Calculated properties

Q: What does HSE give for a substitutional Cu impurity at the Si site in low quartz (silicon dioxide) (charge -2, spin 1/2, about C2 symmetry, nucleus: Cu with 4 O at 1.87 to 1.93 Å, part of the defect and with the most spin)?
A: The net spin on the atom (in its Voronoi cell) is 0.822 electrons, the net s spin on the atom (in its PAW sphere) is 0.008 electrons, the net p spin on the atom (in its PAW sphere) is 0.006 electrons and the net d spin on the atom (in its PAW sphere) is 0.801 electrons.

Q: What does DD-PBE0 on HSE06 geometries give for a substitutional Li impurity at the Zn site in IGZO (space group P2/m) (Ga and Zn ordered in rows, charge 0, spin 1/2, about C1 symmetry, nucleus: Ga with 5 O at 1.87 to 2.12 Å, 1.91 Å from the atom with the most spin)?
A: The net spin on the atom (in its Voronoi cell) is -0.011 electrons.

Q: What does DD-PBE0 on HSE06 geometries give for a defect pair of a substitutional Ge atom and a Si interstitial in silicon (charge -1, spin 1/2, about Cs symmetry, nucleus: Ge with 4 Si at 2.34 to 2.53 Å, part of the defect and with the most spin) (remark: probably depends on the cell's size; sensitive to the k-mesh)?
A: The net spin on the atom (in its Voronoi cell) is 0.111 electrons.

Task: estimate the HSE result for a substitutional In impurity at the Al site in sapphire (aluminium oxide) (charge +1, spin 1/2, about C1 symmetry, nucleus: Al with 6 O at 1.82 to 1.96 Å, 1.95 Å from the atom with the most spin).
Answer: net spin on the atom (in its Voronoi cell) -0.004 electrons, net s spin on the atom (in its PAW sphere) -0.001 electrons, net p spin on the atom (in its PAW sphere) -0.002 electrons and net d spin on the atom (in its PAW sphere) -0.001 electrons

Q: What does r2SCAN on HSE06 geometries give for a defect pair of Si on the N site and a N-site vacancy in β-silicon nitride (space group P63/m) (charge +1, spin 1/2, on the N site with 3 Si at a mean 1.73 Å and the N site with 3 Si at a mean 1.74 Å, about C1 symmetry, nucleus: Si with 2 N at 1.79 to 1.82 Å and 1 Si at 2.22 Å, 2.62 Å from the atom with the most spin)?
A: The net spin on the atom (in its Voronoi cell) is 0.160 electrons.

Task: estimate the DD-PBE0 on HSE06 geometries result for B on Si's site next to a vacancy of Si in zinc-blende SiGe (space group F-43m) (an ordered alloy, charge 0, spin 1/2, about Cs symmetry, nucleus: Si with 4 Ge at 2.40 to 2.41 Å, 6.11 Å from the atom with the most spin, mean of 2 alike).
Answer: net spin on the atom (in its Voronoi cell) 0.019 electrons

Task: estimate the HSE result for interstitial H next to interstitial H in 4H-SiC (space group P63mc) (4H polytype, charge -1, spin 1/2, about C1 symmetry, nucleus: Si with 4 C at 1.89 to 1.90 Å and 1 H at 1.95 Å, 1.95 Å from the atom with the most spin) (remark: this charge is never the stable one).
Answer: net spin on the atom (in its Voronoi cell) 0.015 electrons, net s spin on the atom (in its PAW sphere) 0.003 electrons, net p spin on the atom (in its PAW sphere) -0.004 electrons and net d spin on the atom (in its PAW sphere) 0.013 electrons

Task: estimate the HSE result for Ga on the As site in gallium(III) arsenide (charge +1, spin 3/2, about Td symmetry, nucleus: Ga with 4 As at 2.45 to 2.46 Å, 4.72 Å from the atom with the most spin, mean of 12 alike) (remark: the ground state is unsure).
Answer: net spin on the atom (in its Voronoi cell) -0.002 electrons, net s spin on the atom (in its PAW sphere) -0.001 electrons, net p spin on the atom (in its PAW sphere) -0.003 electrons and net d spin on the atom (in its PAW sphere) 0.001 electrons

Task: estimate the PBEsol on HSE06 geometries result for a substitutional Mo impurity at the Hf site in monoclinic hafnium dioxide (charge 0, spin 1, about C1 symmetry, nucleus: Hf with 7 O at 2.04 to 2.24 Å, 3.41 Å from the atom with the most spin).
Answer: net spin on the atom (in its Voronoi cell) 0.004 electrons

Q: What does r2SCAN on HSE06 geometries give for a defect pair of a substitutional P impurity at the Si site and interstitial H in sinoite (disilicon dinitride oxide) (charge -1, spin 1/2, about C1 symmetry, nucleus: P with 1 O at 1.63 Å and 1 N at 1.76 Å, part of the defect and with the most spin) (remark: this charge is never the stable one)?
A: The net spin on the atom (in its Voronoi cell) is 0.668 electrons.

Q: What does PBEsol on HSE06 geometries give for a vacancy of Ga next to interstitial F in wurtzite GaN (space group P63mc) (charge -1, spin 1/2, about C1 symmetry, nucleus: F with 1 N at 1.44 Å, part of the defect, 2.51 Å from the atom with the most spin)?
A: The net spin on the atom (in its Voronoi cell) is 0.032 electrons.

Task: estimate the r2SCAN on HSE06 geometries result for interstitial H next to interstitial H in hexagonal La2O3 (space group P-3m1) (charge -1, spin 1/2, about C2 symmetry, nucleus: La with 7 O at 2.35 to 2.87 Å and 1 H at 2.66 Å, 4.78 Å from the atom with the most spin, mean of 2 alike) (remark: this charge is never the stable one).
Answer: net spin on the atom (in its Voronoi cell) 0.004 electrons

Q: What does DD-PBE0 on HSE06 geometries give for a substitutional Mg impurity at the Sn site in rutile stannic oxide (space group P42/mnm) (charge +1, spin 3/2, about Cs symmetry, nucleus: Sn with 6 O at 2.02 to 2.08 Å, 4.26 Å from the atom with the most spin, mean of 2 alike) (remark: a lower, rearranged state exists; the ground state is unsure)?
A: The net spin on the atom (in its Voronoi cell) is -0.001 electrons.

Task: estimate the DD-PBE0 on HSE06 geometries result for a vacancy of Ga in zinc-blende GaP (space group F-43m) (charge -1, spin 1, about C3v symmetry, nucleus: P with 4 Ga at 2.36 to 2.37 Å, 3.91 Å from the atom with the most spin, mean of 3 alike).
Answer: net spin on the atom (in its Voronoi cell) 0.030 electrons

Task: estimate the DD-PBE0 on HSE06 geometries result for a substitutional Ti impurity at the Zr site in monoclinic zirconium oxide (space group P21/c) (charge -2, spin 1, about C1 symmetry, nucleus: Zr with 7 O at 1.98 to 2.32 Å, 3.93 Å from the atom with the most spin).
Answer: net spin on the atom (in its Voronoi cell) 0.020 electrons

Q: What does PBEsol on HSE06 geometries give for a substitutional Ga impurity at the Hf site in HZO (space group Pc) (polar orthorhombic phase, Hf and Zr in alternate (001) planes, charge 0, spin 1/2, about C1 symmetry, nucleus: Hf with 7 O at 2.02 to 2.36 Å, 2.36 Å from the atom with the most spin) (remark: a lower, rearranged state exists)?
A: The net spin on the atom (in its Voronoi cell) is -0.008 electrons.

Q: What does DD-PBE0 on HSE06 geometries give for Zn on Ga's site in β-Ga2O3 (space group C2/m) (charge +1, spin 1, on the Ga site with 4 O at a mean 1.84 Å, about Cs symmetry, nucleus: Ga with 6 O at 1.92 to 2.06 Å, 2.04 Å from the atom with the most spin, mean of 2 alike)?
A: The net spin on the atom (in its Voronoi cell) is -0.005 electrons.